Relaxed structures from a DFT study of the etch step *RuF4 + *F → RuF5(g) (the Ru is an adatom, and takes F from the terrace) on RuAl(110) with 1.0 F per nm² on its terrace

They can include metastable forms and reference structures, such as a clean host or a free molecule. Learned potentials proposed many of the starting structures, and made any amorphous part.

A slab (32 Al, 5 F and 33 Ru atoms), relaxed in r2SCAN+rVV10 with the first 32 atoms held:
70
Lattice="11.9071 0 0 -5.9535 8.4196 0 0 0 22.5" pbc="T T F"
Al 1.488 0 6
Al 4.465 0 6
Al 7.442 0 6
Al 10.419 0 6
Ru 0 2.105 6
Ru 2.977 2.105 6
Ru 5.954 2.105 6
Ru 8.93 2.105 6
Al -1.488 4.21 6
Al 1.488 4.21 6
Al 4.465 4.21 6
Al 7.442 4.21 6
Ru -2.977 6.315 6
Ru 0 6.315 6
Ru 2.977 6.315 6
Ru 5.954 6.315 6
Ru 0 0 8.105
Ru 2.977 0 8.105
Ru 5.954 0 8.105
Ru 8.93 0 8.105
Al -1.488 2.105 8.105
Al 1.488 2.105 8.105
Al 4.465 2.105 8.105
Al 7.442 2.105 8.105
Ru -2.977 4.21 8.105
Ru 0 4.21 8.105
Ru 2.977 4.21 8.105
Ru 5.954 4.21 8.105
Al -4.465 6.315 8.105
Al -1.488 6.315 8.105
Al 1.488 6.315 8.105
Al 4.465 6.315 8.105
Al -1.54 4.181 10.139
Al 1.412 4.182 10.057
Al 4.577 4.208 10.098
Al -4.506 8.375 10.109
Al -1.432 8.384 10.145
Ru 5.932 2.094 10.232
Ru 8.928 2.095 10.173
Al 7.461 4.204 10.179
Ru -2.966 6.318 10.174
Ru 0.009 6.284 10.24
Ru 5.946 6.318 10.217
Al 1.484 8.407 10.181
Al 4.456 8.406 10.158
Ru 0.017 2.091 10.293
Ru 2.971 6.26 10.362
Ru 2.984 2.086 10.452
Ru 2.973 4.172 12.004
Ru 2.921 0.237 12.142
Ru -0.075 4.376 12.122
Ru 8.943 0.025 12.229
Ru 6.021 4.235 12.216
Ru -5.938 8.407 12.207
Ru 5.957 0.039 12.28
Al 7.49 2.125 12.28
Al 10.367 2.157 12.327
Ru -2.946 4.269 12.281
Al -4.423 6.386 12.252
Al -1.583 6.486 12.298
Al 4.546 6.359 12.479
Al 1.472 6.396 12.61
Al 4.61 2.133 12.685
Al 1.298 2.239 12.823
F -0.373 1.786 13.745
F 4.483 5.884 14.241
Ru 3.118 4.332 14.282
F 1.752 5.898 14.339
F 4.497 2.767 14.386
F 1.752 2.802 14.482

A slab (32 Al, 5 F and 33 Ru atoms, net moment 5.4 μB), relaxed in r2SCAN+rVV10 with the first 32 atoms held:
70
Lattice="11.9071 0 0 -5.9535 8.4196 0 0 0 22.5" pbc="T T F"
Al 1.488 0 6
Al 4.465 0 6
Al 7.442 0 6
Al 10.419 0 6
Ru 0 2.105 6
Ru 2.977 2.105 6
Ru 5.954 2.105 6
Ru 8.93 2.105 6
Al -1.488 4.21 6
Al 1.488 4.21 6
Al 4.465 4.21 6
Al 7.442 4.21 6
Ru -2.977 6.315 6
Ru 0 6.315 6
Ru 2.977 6.315 6
Ru 5.954 6.315 6
Ru 0 0 8.105
Ru 2.977 0 8.105
Ru 5.954 0 8.105
Ru 8.93 0 8.105
Al -1.488 2.105 8.105
Al 1.488 2.105 8.105
Al 4.465 2.105 8.105
Al 7.442 2.105 8.105
Ru -2.977 4.21 8.105
Ru 0 4.21 8.105
Ru 2.977 4.21 8.105
Ru 5.954 4.21 8.105
Al -4.465 6.315 8.105
Al -1.488 6.315 8.105
Al 1.488 6.315 8.105
Al 4.465 6.315 8.105
Al 1.433 4.172 10.036
Al -1.559 4.173 10.138
Al 4.585 4.209 10.106
Al -4.499 8.386 10.111
Al -1.449 8.398 10.15
Al 4.463 8.414 10.146
Ru 5.937 2.094 10.232
Ru 8.928 2.096 10.176
Al 7.454 4.207 10.178
Ru -2.963 6.32 10.179
Ru 5.942 6.324 10.22
Al 1.491 8.414 10.179
Ru 0.018 2.103 10.308
Ru 0.006 6.277 10.286
Ru 2.985 2.095 10.43
Ru 2.971 6.267 10.366
Ru 2.969 4.185 12.004
Ru -0.038 4.448 12.095
Ru 8.984 0.005 12.228
Ru 2.903 0.203 12.165
Ru 6.024 4.211 12.239
Al -4.441 6.373 12.249
Ru 5.958 8.409 12.212
Al 7.487 2.081 12.279
Al -1.537 2.196 12.33
Ru -2.98 4.257 12.281
Ru 0.008 8.398 12.27
Al -1.632 6.468 12.35
Al 4.566 6.336 12.498
Al 4.612 2.091 12.636
Al 1.539 6.408 12.71
Al 1.313 2.233 12.796
F -0.363 1.822 13.734
Ru 3.171 4.293 14.3
F 4.542 5.838 14.265
F 4.513 2.7 14.354
F 1.826 5.87 14.422
F 1.788 2.777 14.463

A slab (32 Al, 5 F and 33 Ru atoms), relaxed in r2SCAN+rVV10 with the first 32 atoms held:
70
Lattice="11.9071 0 0 -5.9535 8.4196 0 0 0 22.5" pbc="T T F"
Al 1.488 0 6
Al 4.465 0 6
Al 7.442 0 6
Al 10.419 0 6
Ru 0 2.105 6
Ru 2.977 2.105 6
Ru 5.954 2.105 6
Ru 8.93 2.105 6
Al -1.488 4.21 6
Al 1.488 4.21 6
Al 4.465 4.21 6
Al 7.442 4.21 6
Ru -2.977 6.315 6
Ru 0 6.315 6
Ru 2.977 6.315 6
Ru 5.954 6.315 6
Ru 0 0 8.105
Ru 2.977 0 8.105
Ru 5.954 0 8.105
Ru 8.93 0 8.105
Al -1.488 2.105 8.105
Al 1.488 2.105 8.105
Al 4.465 2.105 8.105
Al 7.442 2.105 8.105
Ru -2.977 4.21 8.105
Ru 0 4.21 8.105
Ru 2.977 4.21 8.105
Ru 5.954 4.21 8.105
Al -4.465 6.315 8.105
Al -1.488 6.315 8.105
Al 1.488 6.315 8.105
Al 4.465 6.315 8.105
Al 1.508 0.001 10.189
Ru 0.02 2.12 10.224
Ru 5.948 2.091 10.198
Ru 8.925 2.097 10.172
Al -1.498 4.201 10.16
Al 1.483 4.202 10.197
Al 4.483 4.216 10.166
Al 7.441 4.204 10.2
Ru -2.983 6.308 10.164
Ru 0.026 6.29 10.227
Ru 2.95 6.287 10.233
Ru 5.956 6.326 10.171
Al -1.503 8.407 10.164
Al 1.485 8.407 10.184
Al 4.461 8.418 10.178
Ru 2.968 2.127 10.274
Al 10.424 2.055 12.238
Al -1.512 6.285 12.203
Al 4.457 6.384 12.244
Ru -0.047 8.411 12.23
Ru 8.916 0.056 12.264
Al 4.496 2.248 12.286
Al 7.424 2.152 12.273
Ru -2.944 4.18 12.251
Ru 5.952 4.291 12.253
Al -4.402 6.305 12.27
Ru -2.925 8.355 12.286
Ru 5.97 8.367 12.256
Al 1.468 2.033 12.434
Ru -0.057 4.21 12.381
Ru 3.002 4.29 12.383
Al 1.458 6.426 12.497
F 4.215 1.331 13.755
F 1.503 2.159 14.253
Ru 1.484 4.223 14.33
F 1.458 6.287 14.331
F -0.483 4.193 14.499
F 3.459 4.226 14.471

A slab (32 Al, 5 F and 33 Ru atoms), relaxed in r2SCAN+rVV10 with the first 32 atoms held:
70
Lattice="11.9071 0 0 -5.9535 8.4196 0 0 0 22.5" pbc="T T F"
Al 1.488 0 6
Al 4.465 0 6
Al 7.442 0 6
Al 10.419 0 6
Ru 0 2.105 6
Ru 2.977 2.105 6
Ru 5.954 2.105 6
Ru 8.93 2.105 6
Al -1.488 4.21 6
Al 1.488 4.21 6
Al 4.465 4.21 6
Al 7.442 4.21 6
Ru -2.977 6.315 6
Ru 0 6.315 6
Ru 2.977 6.315 6
Ru 5.954 6.315 6
Ru 0 0 8.105
Ru 2.977 0 8.105
Ru 5.954 0 8.105
Ru 8.93 0 8.105
Al -1.488 2.105 8.105
Al 1.488 2.105 8.105
Al 4.465 2.105 8.105
Al 7.442 2.105 8.105
Ru -2.977 4.21 8.105
Ru 0 4.21 8.105
Ru 2.977 4.21 8.105
Ru 5.954 4.21 8.105
Al -4.465 6.315 8.105
Al -1.488 6.315 8.105
Al 1.488 6.315 8.105
Al 4.465 6.315 8.105
Al 1.49 0.036 10.172
Al 4.461 0.009 10.154
Al 7.459 0.01 10.212
Al 10.408 0.019 10.193
Ru -0.002 2.113 10.19
Ru 2.98 2.132 10.195
Ru 5.953 2.109 10.19
Ru 8.93 2.113 10.206
Al -1.474 4.221 10.181
Al 1.498 4.216 10.22
Al 4.471 4.221 10.223
Al 7.418 4.21 10.174
Ru -0.011 6.323 10.191
Ru 2.952 6.309 10.174
Ru 6.009 6.32 10.216
Ru -2.995 6.319 10.274
Al 4.457 6.338 12.05
Ru 2.993 0.06 12.221
Al 4.467 2.088 12.226
Ru 8.892 4.061 12.206
Ru 0.041 0.06 12.252
Al 7.415 1.96 12.274
Al -1.457 2.093 12.277
Al 1.509 2.141 12.259
Ru -0.004 4.215 12.284
Al 1.469 6.309 12.263
Ru -0.067 8.339 12.252
Ru 8.988 0 12.354
Ru 6.01 4.138 12.377
Al -1.528 6.223 12.362
Ru 3.004 4.23 12.46
Al 7.432 6.29 12.525
F -2.926 6.434 13.669
F 6.43 6.742 14.038
Ru 4.703 5.464 14.223
F 3.515 7.14 14.205
F 5.918 3.899 14.477
F 3.141 4.291 14.576

A slab (32 Al, 5 F and 33 Ru atoms, net moment 5.4 μB), relaxed in r2SCAN+rVV10 with the first 32 atoms held:
70
Lattice="11.9071 0 0 -5.9535 8.4196 0 0 0 20" pbc="T T F"
Al 1.488 0 6
Al 4.465 0 6
Al 7.442 0 6
Al 10.419 0 6
Ru 0 2.105 6
Ru 2.977 2.105 6
Ru 5.954 2.105 6
Ru 8.93 2.105 6
Al -1.488 4.21 6
Al 1.488 4.21 6
Al 4.465 4.21 6
Al 7.442 4.21 6
Ru -2.977 6.315 6
Ru 0 6.315 6
Ru 2.977 6.315 6
Ru 5.954 6.315 6
Ru 0 0 8.105
Ru 2.977 0 8.105
Ru 5.954 0 8.105
Ru 8.93 0 8.105
Al -1.488 2.105 8.105
Al 1.488 2.105 8.105
Al 4.465 2.105 8.105
Al 7.442 2.105 8.105
Ru -2.977 4.21 8.105
Ru 0 4.21 8.105
Ru 2.977 4.21 8.105
Ru 5.954 4.21 8.105
Al -4.465 6.315 8.105
Al -1.488 6.315 8.105
Al 1.488 6.315 8.105
Al 4.465 6.315 8.105
Al 1.433 4.17 10.036
Al -1.558 4.173 10.139
Al 4.585 4.206 10.107
Al -4.501 8.386 10.111
Al -1.45 8.398 10.149
Al 4.464 8.414 10.146
Ru 5.937 2.093 10.232
Ru 8.928 2.097 10.176
Al 7.453 4.208 10.178
Ru -2.963 6.32 10.178
Ru 5.94 6.323 10.219
Al 1.492 8.414 10.179
Ru 0.017 2.102 10.305
Ru 0.006 6.278 10.286
Ru 2.984 2.094 10.43
Ru 2.971 6.266 10.368
Ru 2.97 4.189 12.005
Ru -0.034 4.453 12.096
Ru 8.987 0.002 12.228
Ru 2.904 0.199 12.165
Ru 6.025 4.21 12.241
Al -4.443 6.375 12.247
Ru 5.957 8.411 12.213
Al 7.487 2.076 12.278
Al -1.537 2.201 12.327
Ru -2.985 4.256 12.28
Ru 0.007 8.391 12.27
Al -1.636 6.464 12.352
Al 4.569 6.335 12.501
Al 4.613 2.088 12.629
Al 1.543 6.409 12.72
Al 1.314 2.234 12.789
F -0.364 1.825 13.73
F 4.514 2.691 14.349
Ru 3.176 4.287 14.3
F 4.55 5.83 14.267
F 1.833 5.865 14.428
F 1.79 2.772 14.458

A slab (32 Al and 32 Ru atoms, net moment 2.5 μB), relaxed in r2SCAN+rVV10 with the first 32 atoms held:
64
Lattice="11.9071 0 0 -5.9535 8.4196 0 0 0 20" pbc="T T F"
Al 1.488 0 6
Al 4.465 0 6
Al 7.442 0 6
Al 10.419 0 6
Ru 0 2.105 6
Ru 2.977 2.105 6
Ru 5.954 2.105 6
Ru 8.93 2.105 6
Al -1.488 4.21 6
Al 1.488 4.21 6
Al 4.465 4.21 6
Al 7.442 4.21 6
Ru -2.977 6.315 6
Ru 0 6.315 6
Ru 2.977 6.315 6
Ru 5.954 6.315 6
Ru 0 0 8.105
Ru 2.977 0 8.105
Ru 5.954 0 8.105
Ru 8.93 0 8.105
Al -1.488 2.105 8.105
Al 1.488 2.105 8.105
Al 4.465 2.105 8.105
Al 7.442 2.105 8.105
Ru -2.977 4.21 8.105
Ru 0 4.21 8.105
Ru 2.977 4.21 8.105
Ru 5.954 4.21 8.105
Al -4.465 6.315 8.105
Al -1.488 6.315 8.105
Al 1.488 6.315 8.105
Al 4.465 6.315 8.105
Al 1.489 0 10.19
Al 4.464 0 10.19
Al 7.442 0 10.189
Al 10.418 0 10.189
Ru 0 2.105 10.193
Ru 2.977 2.105 10.192
Ru 5.953 2.104 10.193
Ru 8.93 2.105 10.192
Al -1.488 4.21 10.19
Al 1.488 4.21 10.189
Al 4.466 4.21 10.189
Al 7.442 4.21 10.19
Ru -2.977 6.315 10.194
Ru 0 6.315 10.194
Ru 2.976 6.314 10.194
Ru 5.954 6.315 10.194
Ru 0 0 12.291
Ru 2.976 -0.001 12.292
Ru 5.954 0 12.292
Ru 8.93 0 12.291
Al -1.488 2.105 12.282
Al 1.489 2.105 12.281
Al 4.465 2.104 12.282
Al 7.441 2.106 12.282
Ru -2.976 4.21 12.291
Ru 0.001 4.21 12.292
Ru 2.977 4.21 12.29
Ru 5.952 4.21 12.292
Al -4.465 6.314 12.283
Al -1.488 6.315 12.283
Al 1.488 6.315 12.283
Al 4.465 6.316 12.283

A slab (32 Al, 5 F and 33 Ru atoms, net moment 4.9 μB), relaxed in r2SCAN+rVV10 with the first 32 atoms held:
70
Lattice="11.9071 0 0 -5.9535 8.4196 0 0 0 20" pbc="T T F"
Al 1.488 0 6
Al 4.465 0 6
Al 7.442 0 6
Al 10.419 0 6
Ru 0 2.105 6
Ru 2.977 2.105 6
Ru 5.954 2.105 6
Ru 8.93 2.105 6
Al -1.488 4.21 6
Al 1.488 4.21 6
Al 4.465 4.21 6
Al 7.442 4.21 6
Ru -2.977 6.315 6
Ru 0 6.315 6
Ru 2.977 6.315 6
Ru 5.954 6.315 6
Ru 0 0 8.105
Ru 2.977 0 8.105
Ru 5.954 0 8.105
Ru 8.93 0 8.105
Al -1.488 2.105 8.105
Al 1.488 2.105 8.105
Al 4.465 2.105 8.105
Al 7.442 2.105 8.105
Ru -2.977 4.21 8.105
Ru 0 4.21 8.105
Ru 2.977 4.21 8.105
Ru 5.954 4.21 8.105
Al -4.465 6.315 8.105
Al -1.488 6.315 8.105
Al 1.488 6.315 8.105
Al 4.465 6.315 8.105
Al 1.374 4.208 10.066
Al 4.579 4.208 10.067
Al 7.442 0.005 10.168
Al 10.418 0.005 10.167
Ru 0.008 2.091 10.225
Ru 5.945 2.091 10.225
Ru 8.93 2.101 10.18
Al -1.513 4.209 10.179
Al 7.467 4.209 10.179
Ru -2.977 6.318 10.18
Ru 0.009 6.328 10.227
Ru 5.944 6.328 10.228
Al -4.463 8.415 10.168
Al -1.49 8.415 10.168
Ru 2.977 2.123 10.375
Ru 2.977 6.297 10.378
Ru 2.976 4.213 11.927
Ru -0.013 4.212 12.209
Ru 5.966 4.213 12.209
Ru 8.93 0.024 12.257
Al 7.459 2.111 12.283
Al 10.4 2.111 12.283
Ru 8.929 4.208 12.298
Al -4.445 6.307 12.286
Al -1.508 6.306 12.286
Ru -5.953 8.418 12.26
Ru -2.977 8.393 12.259
Ru -0.001 8.417 12.26
Al 1.431 2.062 12.537
Al 4.523 2.062 12.537
Al 1.431 6.358 12.55
Al 4.522 6.359 12.55
F 1.595 2.644 14.242
F 4.361 2.647 14.242
Ru 2.977 4.212 14.244
F 1.595 5.777 14.255
F 4.359 5.777 14.256
F 2.967 4.195 16.166

A slab (32 Al, 5 F and 33 Ru atoms, net moment 1.1 μB), relaxed in r2SCAN+rVV10 with the first 32 atoms held:
70
Lattice="11.9071 0 0 -5.9535 8.4196 0 0 0 20" pbc="T T F"
Al 1.488 0 6
Al 4.465 0 6
Al 7.442 0 6
Al 10.419 0 6
Ru 0 2.105 6
Ru 2.977 2.105 6
Ru 5.954 2.105 6
Ru 8.93 2.105 6
Al -1.488 4.21 6
Al 1.488 4.21 6
Al 4.465 4.21 6
Al 7.442 4.21 6
Ru -2.977 6.315 6
Ru 0 6.315 6
Ru 2.977 6.315 6
Ru 5.954 6.315 6
Ru 0 0 8.105
Ru 2.977 0 8.105
Ru 5.954 0 8.105
Ru 8.93 0 8.105
Al -1.488 2.105 8.105
Al 1.488 2.105 8.105
Al 4.465 2.105 8.105
Al 7.442 2.105 8.105
Ru -2.977 4.21 8.105
Ru 0 4.21 8.105
Ru 2.977 4.21 8.105
Ru 5.954 4.21 8.105
Al -4.465 6.315 8.105
Al -1.488 6.315 8.105
Al 1.488 6.315 8.105
Al 4.465 6.315 8.105
Al 1.489 0.009 10.174
Al 4.465 0 10.176
Al 10.418 0 10.176
Ru 0.021 2.131 10.24
Ru 2.956 2.132 10.24
Ru 5.959 2.1 10.177
Ru 8.926 2.1 10.178
Al -1.508 4.21 10.16
Al 1.488 4.21 10.184
Al 4.485 4.21 10.16
Al 7.442 4.21 10.207
Ru -2.981 6.321 10.179
Ru 0.021 6.289 10.24
Ru 2.956 6.288 10.24
Ru 5.959 6.321 10.178
Al 1.489 8.411 10.174
Ru 5.971 0.038 12.26
Ru 8.913 0.038 12.26
Al 4.476 2.062 12.253
Al 10.409 2.063 12.256
Al 7.442 2.155 12.284
Ru -2.944 4.21 12.258
Ru -0.059 4.21 12.347
Ru 5.92 4.21 12.258
Al 7.442 6.264 12.285
Al -1.498 6.356 12.256
Al 4.475 6.357 12.254
Ru -2.995 8.381 12.26
Ru 5.972 8.381 12.26
Ru 3.036 4.21 12.352
Al 1.488 2.068 12.492
Al 1.488 6.352 12.493
F 1.485 2.14 14.307
F 1.483 6.279 14.308
F -0.503 4.207 14.403
Ru 1.482 4.209 14.353
F 3.465 4.212 14.416
F 1.46 4.206 16.236

A slab (32 Al, 5 F and 33 Ru atoms, net moment 3.8 μB), relaxed in r2SCAN+rVV10 with the first 32 atoms held:
70
Lattice="11.9071 0 0 -5.9535 8.4196 0 0 0 20" pbc="T T F"
Al 1.488 0 6
Al 4.465 0 6
Al 7.442 0 6
Al 10.419 0 6
Ru 0 2.105 6
Ru 2.977 2.105 6
Ru 5.954 2.105 6
Ru 8.93 2.105 6
Al -1.488 4.21 6
Al 1.488 4.21 6
Al 4.465 4.21 6
Al 7.442 4.21 6
Ru -2.977 6.315 6
Ru 0 6.315 6
Ru 2.977 6.315 6
Ru 5.954 6.315 6
Ru 0 0 8.105
Ru 2.977 0 8.105
Ru 5.954 0 8.105
Ru 8.93 0 8.105
Al -1.488 2.105 8.105
Al 1.488 2.105 8.105
Al 4.465 2.105 8.105
Al 7.442 2.105 8.105
Ru -2.977 4.21 8.105
Ru 0 4.21 8.105
Ru 2.977 4.21 8.105
Ru 5.954 4.21 8.105
Al -4.465 6.315 8.105
Al -1.488 6.315 8.105
Al 1.488 6.315 8.105
Al 4.465 6.315 8.105
Al 4.467 8.414 10.146
Ru 2.928 2.11 10.2
Ru 6.002 2.11 10.201
Al -1.488 4.19 10.177
Al 1.499 4.214 10.195
Al 4.465 4.2 10.196
Al 7.43 4.214 10.195
Ru -2.971 6.296 10.196
Ru -0.006 6.296 10.196
Ru 2.979 6.303 10.198
Ru 5.951 6.303 10.198
Al -4.445 8.391 10.177
Al -1.489 8.399 10.181
Al 1.466 8.39 10.176
Ru 0.013 2.095 10.257
Ru 8.917 2.093 10.261
Al 4.464 2.097 12.046
Ru 0.001 0.067 12.236
Ru 8.93 0.072 12.232
Al 4.464 6.396 12.244
Ru 0.023 4.193 12.265
Ru 8.907 4.19 12.263
Al -1.489 6.277 12.282
Al -4.454 6.354 12.264
Al 1.478 6.356 12.264
Ru -2.966 8.358 12.276
Ru -0.012 8.358 12.275
Al -1.485 2.154 12.379
Ru 2.986 4.301 12.372
Ru 5.942 4.301 12.373
Al 1.577 2.126 12.478
Al 7.35 2.127 12.482
F 2.629 1.69 13.953
F 6.298 1.689 13.955
Ru 4.463 3.044 14.248
F 3.014 4.327 14.499
F 5.911 4.328 14.5
F 4.462 2.321 15.993
